Formula; Space group; Case; Functional; Result
CrTh2N4 (chromium thorium nitride); No. 139; -; PBEsol; magnetic moment 0.0 μB per atom
Ca2Pd2O5; Pm; -; r2SCAN; computed least direct gap 0.52 eV
Co-Pt compound Co3Pt; No. 221; (110) slab; r2SCAN; surface energy 2.4 J/m²
Cs2MnVSe4 (cesium manganese vanadium selenide); No. 93; -; HSE06; mean altermagnetic splitting in HSE06 0.119 eV
ilmenite sodium antimonate; No. 148; (0001) slab; r2SCAN; ionization energy 5.6 eV
CO (carbon monoxide); No. 62; (310) slab; r2SCAN+rVV10; surface energy 0.1 J/m²
double perovskite Ba2MgTeO6; -; -; r2SCAN; computed least direct gap 2.91 eV
Cr2ZrO4 (chromium zirconium oxide); No. 88; -; HSE06; computed band gap 2.4 eV
ZrCo3Ge3 (zirconium cobalt germanide); No. 12; -; r2SCAN; formation energy 0.0 eV per atom
CoZnPF; I4/mmm; -; r2SCAN+rVV10; computed band gap 0.0 eV
Sc-Re compound Sc2Re; No. 12; -; r2SCAN; "density 7.71 g/cm³; energy above competing phases 29 meV/atom; cohesive energy 5.36 eV/atom; states at Fermi level 0.52 per eV per atom"
FeHfNS2; P-3m1; -; r2SCAN+rVV10; volume 16 Å³ per atom
ZnRh2O5; Pmn21; -; PET-OMat, harmonic, on a structure that the potential relaxed and DFT didn't; "lowest optical phonon at Γ (negative if imaginary) by a learned potential 16 cm⁻¹; highest phonon at Γ without the LO shift by a learned potential 708 cm⁻¹; lowest phonon among the waves that double the cell (negative if imaginary) by a learned potential 6 cm⁻¹; most imaginary phonon (negative, or 0 if there is none) by a learned potential 0 cm⁻¹; top of the phonon spectrum by a learned potential 708 cm⁻¹; mean phonon frequency by a learned potential 377 cm⁻¹"
Ca-Mg-Co-Ni compound CaMgCoNi3; No. 160; -; PBEsol; "density 6.00 g/cm³; energy above competing phases 52 meV/atom; states at Fermi level 1.00 per eV per atom"
Hf2NbO6 (hafnium niobium oxide); No. 14; -; r2SCAN; "density 8.19 g/cm³; energy above competing phases 33 meV/atom; cohesive energy 7.46 eV/atom"
TiCoZnSb2 (titanium cobalt zinc antimonide); No. 6; -; r2SCAN+rVV10; magnetic moment 0.0 μB per atom